Calculated properties

Formula	Space group	Case	Method	Remark	Computed direct band gap [eV]	experiment
orthorhombic Li2KF3	Immm, #71	4.5 GPa	PBEsol	-	7.085	-
trigonal Ge2Sc2S5	P-3m1, #164	at the lattice parameters of Ge2Ga2S5	HSE06	-	1.284	-
tetragonal SnHfSr2O6	P4/m, #83	under uniaxial strain of +1.6% in the [100] direction	PBEsol	-	3.538	-
tetragonal InBP2	P-4m2, #115	+3% (001) biaxial strain, out-of-plane dimension fixed	HSE06	-	1.145	-
monoclinic Al2GaInSe6	Pm, #6	-	PBE0@PBE	-	2.483	-
monoclinic CSi2O6	C2, #5	-	PBE	-	6.240	-
trigonal ordered Ga0.5Al0.5N	P3m1, #156	-	PBE0	-	4.868	-
trigonal Al2ScIn3N6	P31m, #157	at the lattice parameters of Ga3ScAl2N6	GW (G₀W₀@PBE)	-	2.886	-
HfSiO4	I41/amd	-	HSE06@PBE	-	7.829	-
GaAlB2N4	P3m1	-	HSE06@PBE	-	4.230	-
orthorhombic ordered In0.5Ga0.5Se	I222, #23	-	BLYP	-	0.203	-
t-Te	-	-	GW (G₀W₀@PBE)	-	0.488	band gap 0.33 eV (0 K)
hexagonal GaInSSe	P-6m2, #187	under uniaxial strain of -3% in the [1-100] direction	HSE06@PBE	-	1.521	-
monoclinic ordered WS1.25Te0.75	Pm, #6	1 GPa	PBE+D3(BJ)	-	0.548	-
orthorhombic Cd2PbSSe2	Imm2, #44	-	WC	-	1.656	-
trigonal ordered Al0.5Ga0.5Sb	P3m1, #156	-	RPBE	doubtful: the gap is so narrow that the bands may be crossed or inverted	0.046	-